At the PBEsol on HSE06 geometries level, a phosphorus–sulfur defect pair (P_Si–S_O) in α-quartz O2Si (P3_221) (charge 0, spin 1/2, about C1 symmetry, nucleus: P with 3 O at 1.59 to 1.63 Å and 1 S at 2.23 Å, part of the defect and with the most spin) (remark: this charge is never the stable one; the isotropic part lacks core polarization; in a test radical the isotropic part was over 25% off the all-electron value) shows a ³¹P isotropic hyperfine interaction a_iso of 2675 MHz and a ³¹P anisotropic hyperfine coupling constant b (A∥ = a + 2b) of 95.5 MHz.